Within r2SCAN+rVV10, the reaction N2H4 → NHNH2* + H* (dissociative adsorption) on bare (-111) surface of monoclinic HfO2 (computational cell spanning 1.31 nm^2) (remark: so low a frequency is only rough) is found to have a transition-state ν_imag (lower bound) of 180 1/cm. The etch step PF3(g) → F (on 1 Sn) + PF2 (on 1 O and 1 Sn) (PF3 breaking its P-F bond) on bare SnO2 rutile (110) (lateral cell size: 1.29 nm²) was studied in r2SCAN+rVV10 (remark: sensitive to the slab's thickness; so low a frequency is only rough), where its transition-state imaginary frequency ν‡ (lower limit) equals 172 1/cm.